Calculated properties

formula & space group & method & cell volume per atom [Å³ per atom] \\
\hline
CsMo$_3$S$_3$ & P6$_3$/m & DFT (PBEsol) & 23 \\